Computed values

1. B2 CoAl (Pm-3m): DFT (PBE) unit-cell edge length a 2.852 Å, crystallographic density Dx 6.150 g/cm^3, nearest-neighbor distance averaged over all atoms 2.470 Å, minimum first-shell coordination distance d_min of Al 2.470 Å, maximum distance from Al to its first-shell neighbors 2.470 Å [measured: a = 2.854 Å (β), density = 6.1 g/cm³]
2. barium tantalum titanium oxide (Ba3TaTi2O9) (P4/mmm), -2% biaxial strain in the (001) plane: DFT (r2SCAN) average DOS within approximately ±0.4 eV of the Fermi level 0.186 states/eV per atom, E_strained − E_unstrained 13.35 meV atom⁻¹, direction-averaged in-plane stress σip (positive for tension) -8.155 GPa
3. ordered In0.5Al0.5O (R-3m): SevenNet-l3i5 (machine-learned potential) atomic volume 12.0 A^3/atom
4. ordered Sn0.5Ge0.5Se0.5Te0.5, freestanding sheet, +0.8% uniaxial strain in its plane, at right angles to a shortest lattice vector: DFT (LDA) E_strained − E_unstrained 0.129 meV atom⁻¹, 2D uniaxial stress σ (positive in tension) 0.155 N/m
5. Ge2PbC3 (P3m1): MACE-MPA-0 (machine-learned potential) (remark: doubtful: it relaxed to a cell whose proportions differ from the given one's by over 8%) second-order elastic constant C44 27.00 GPa, Voigt-Reuss-Hill Poisson ratio ν_VRH 0.281, speed of sound (longitudinal, polycrystalline) 4.311 km s⁻¹, polycrystalline transverse sound velocity 2.381 km s⁻¹, Debye temperature ΘD from the average sound velocity 321.0 K
6. CoPtGe2Si2 (R-3m): RPBE average DOS within approximately ±0.2 eV of the Fermi level 0.272 states/eV per atom
7. Cd3Tl (R-3m): DFT (PBE) average DOS within approximately ±0.2 eV of the Fermi level 0.342 states/eV per atom, isotropic shear modulus μ (Hill approximation) 4.00 GPa, Hill Young's modulus EH 11.51 GPa, second-order elastic constant C11 33.13 GPa, second-order elastic constant C12 27.24 GPa, second-order elastic constant C13 30.16 GPa
8. hcp Ag: DFT (r2SCAN) frequency of the lowest Γ-point optical mode (negative values denote imaginary frequencies) 67.48 cm⁻¹
9. layered LiCoO2: r²SCANh theoretical Eg (direct) 3.240 eV
10. layered perovskite LiLaTiO4, -0.75% biaxial strain in the (001) plane: PET-OMAD-S (machine-learned potential) (remark: doubtful: it relaxed to a cell whose proportions differ from the given one's by over 8%) E_strained − E_unstrained 1.249 meV atom⁻¹, direction-averaged in-plane stress σip (positive for tension) -2.099 GPa
11. InSbTe2Se, freestanding sheet: r²SCAN+D3(BJ)-ATM (remark: doubtful) electron affinity (EA) 5.14 eV
12. titanium nickel silicide (TiNiSi2) (P4/mmm), -3% biaxial strain in the (001) plane: DFT (PBE) atomic volume 12.4 A^3/atom